Calculated properties

Crystal & Space group & Case & Method & Remark & Volume [A^3/atom] \\
\hline
AgLi2AcBi2 & P-3m1 & - & r2SCAN meta-GGA & - & 26 \\
LiNbIrIn & F-43m & - & vdW-DF-C09 & - & 16 \\
Nb2Cu3 & P4/nmm & - & PET-OMat-S (machine-learned potential) & - & 14 \\
ordered SnS0.2Te0.8 & Imm2, #44 & pressurized to 4 GPa & r2SCAN meta-GGA & - & 29 \\
UAgCu4 & F-43m & - & PET-OMat-S (machine-learned potential) & not the ground state & 15 \\
Mg2Zn2STe3 & R3m, #160 & - & GGA-PBEsol & - & 28 \\
Pt4S3Se3Te2 & Cm, #8 & - & r2SCAN+D3(BJ) & - & 21 \\
Sc8ZrN6 & R-3 & at 4.5 GPa & HSE12s & - & 14 \\
C2H4N2Se2 & P2_1/c, #14 & - & r2SCAN+D3(BJ) & - & 13 \\
Sr2HfTiO6 & I4/m, #87 & - & MACE-MPA-0 (machine-learned potential) & - & 13 \\
YS2 & C2/m, #12 & - & WC & - & 22 \\
C6N4 & P2_1/c, #14 & pressurized to 4 GPa & rev-vdW-DF2 & - & 12 \\